crystal & space group & functional & result \\
\hline
C$_{20}$H$_{22}$CuO$_4$ & P$\bar{1}$ & DFT-HSE06 & calculated VBM–CBM gap 3.1 eV \\
FeRh3Ir & P21/m & DFT-r2SCAN & plasma frequency 3.21 eV; Fermi velocity v$_F$ (rms) 2.36 ×10⁵ m/s; ρλ 12.4 ×10⁻¹⁶ Ω m²; lowest free-carrier plasma energy 3.01 eV; largest principal plasma frequency 3.33 eV; product of resistivity and electron mean free path along the most favourable axis 11.7 ×10⁻¹⁶ Ω m² \\
CaLa2Si2 & P4/mbm & DFT-r2SCAN & volume-normalised absorption cross-section of a small spherical particle in water over 400–700 nm 16 μm²/μm³; volume-normalised absorption cross-section of a small spherical particle in water over 700–1350 nm 3.5 μm²/μm³ \\
Cs$_3$Tl$_2$MgBr$_9$ & P$\bar{3}$m1 & r2SCAN+rVV10 & average volume per atom 35 Å3/atom \\
kotoite-type trimagnesium diborate & - & DFT-HSE06 & calculated VBM–CBM gap 7.3 eV \\
Ba$_2$AlIrO$_6$ & Fm$\bar{3}$m & DFT-r2SCAN & absolute value of the spin moment μ$_S$ at the Ir site (SOC included) 0.62 Bohr magnetons; net spin moment with SOC 1.60 μB per formula unit \\
C12H11BrO4S & P-1 & r2SCAN+rVV10 & energy above the convex hull 268 meV/atom; E$_{coh}$ per atom 4.86 eV atom⁻¹; crystal density 1.82 g/cm³ \\
HfAgAu$_6$ & C2/m & DFT-r2SCAN & mean interband ε″ (800–2500 nm) 38 \\
Zr$_3$Pt$_4$Si$_4$ & Immm & DFT-r2SCAN & Pt–Si nearest-neighbor distance 2.37 Å; Zr–Si nearest-neighbor distance 2.79 Å \\
Ba$_2$Au$_4$Ge$_3$Si & P$\bar{4}$m2 & DFT-r2SCAN & occupation n_5p per Ba atom 6.0; occupied Ba 5p band centre relative to E$_F$ -13.35 eV; occupation n_5d per Au atom 9.6; occupied Au 5d band centre relative to E$_F$ -4.99 eV; occupation n_4s per Ge atom 1.7; occupied Ge 4s band centre relative to E$_F$ -8.34 eV \\
MgPd2Pt & Fm-3m & DFT-r2SCAN & volume-normalised absorption cross-section of a small spherical particle in water over 400–700 nm 16 μm²/μm³; volume-normalised absorption cross-section of a small spherical particle in water over 700–1350 nm 6.0 μm²/μm³ \\
FeNi$_4$Ir$_2$ & C2/m & DFT-r2SCAN & occupation n_3d per Fe atom 6.5; occupied Fe 3d band centre relative to E$_F$ -3.39 eV; occupation n_3d per Ni atom 8.8; occupied Ni 3d band centre relative to E$_F$ -2.24 eV; occupation n_5d per Ir atom 8.1; occupied Ir 5d band centre relative to E$_F$ -3.48 eV \\